DFT results

Task: estimate the DFT (r2SCAN) result for Na2CdSnTe4 in I-4.
Answer: density 4.26 g/cm³, energy above competing phases 16 meV/atom and cohesive energy 2.59 eV/atom

Task: estimate the DFT-PBE result for Li14Al2Si3 in R3m.
Answer: density 1.35 g/cm³, energy above competing phases 9 meV/atom, cohesive energy 2.49 eV/atom and states at Fermi level 0.19 per eV per atom

Q: What does DFT (r2SCAN) give for Be11CP6 in R3?
A: The density is 2.30 g/cm³, the energy above competing phases is 56 meV/atom and the cohesive energy is 4.14 eV/atom.

Task: estimate the r²SCAN+rVV10 result for rhenium tetrachloride (ReCl4) in P2/c.
Answer: density 4.45 g/cm³ and cohesive energy 3.53 eV/atom